Calculated properties

free monolayer of h-BN, one impact of a neutral 25 eV H atom, incident along the normal, aimed at a point 0.1 Å from the highest B atom, on a line that passes 0.10 Å from B at the top and 1.38 Å from N at the top, slab at 0 K, at the moment of the greatest force on the projectile by RPBE on r2SCAN geometries (remark: not checked against measurements; one trajectory, not a mean) => PE vs. resting slab + distant projectile 22.80 eV
α-quartz SiO₂(0001) with 9.7 geminal silanols per nm², F-substituted at 9.7 OH sites per nm², one impact of a neutral 25 eV Ar atom, incident along the normal, aimed at a point 0.1 Å from the highest Si atom, on a line that passes 0.91 Å from F 1.3 Å above the top and 0.10 Å from Si at the top, slab at 0 K, at the moment of the greatest force on the projectile by PBEsol on r2SCAN geometries (remark: not checked against measurements; one trajectory, not a mean) => PE vs. resting slab + distant projectile 6.41 eV
a-Si₃N₄ with F and NH (rearranged structure), one impact of a neutral 50 eV Ar atom, incident at 30° from the normal, on a line that passes 1.59 Å from H 1.0 Å below the top and 1.66 Å from N 1.8 Å below the top, slab at 0 K, at the moment of the greatest force on the projectile by DFT (r2SCAN) (remark: not checked against measurements; one trajectory, not a mean; a learned potential made the glass) => PE vs. resting slab + distant projectile 21.95 eV
Si(100)-(2×1), with one Cl on each dimer atom, one impact of a neutral 25 eV Ne atom, incident along the normal, on a line that passes 1.91 Å from Si 1.2 Å below the top and 0.14 Å from Si 2.5 Å below the top, slab at 0 K, at the moment of the greatest force on the projectile by DFT (r2SCAN) (remark: not checked against measurements; one trajectory, not a mean) => PE vs. resting slab + distant projectile 16.19 eV
uncovered TiN(100) substrate, one impact of a neutral 25 eV F atom, incident along the normal, on a line that passes 1.08 Å from N at the top and 1.12 Å from Ti 0.2 Å below the top, slab at 0 K, at the moment of the greatest force on the projectile by r2SCAN+rVV10 on r2SCAN geometries (remark: not checked against measurements; one trajectory, not a mean) => PE vs. resting slab + distant projectile 10.95 eV
bare amorphous Al₂O₃, one impact of a neutral 15 eV Ar atom, incident along the normal, aimed at a point 0.1 Å from the highest Al atom, on a line that passes 0.10 Å from Al 0.5 Å below the top and 1.69 Å from O at the top, slab at 0 K, at the moment of the greatest force on the projectile by PBEsol on r2SCAN geometries (remark: not checked against measurements; one trajectory, not a mean; a learned potential made the glass) => PE vs. resting slab + distant projectile 8.12 eV
Mo(110) with 0.5 ML O in threefold hollows, (2×1), one impact of a neutral 50 eV Ar atom, incident along the normal, aimed at a point 0.1 Å from the middle of the widest gap between the top atoms, on a line that passes 1.57 Å from Mo 0.1 Å below the top and 1.60 Å from Mo 0.1 Å below the top, slab at 0 K, at the moment of the greatest force on the projectile by r2SCAN+rVV10 on r2SCAN geometries (remark: not checked against measurements; one trajectory, not a mean) => PE vs. resting slab + distant projectile 29.42 eV
fluorinated monoclinic HfO2(-111), with 18.3 F per nm², one impact of a neutral 25 eV Kr atom, incident along the normal, aimed at a point 0.1 Å from the highest Hf atom, on a line that passes 0.54 Å from F 1.8 Å above the top and 0.10 Å from Hf at the top, slab at 0 K, at the moment of the greatest force on the projectile by PBEsol on r2SCAN geometries (remark: not checked against measurements; one trajectory, not a mean) => PE vs. resting slab + distant projectile 6.28 eV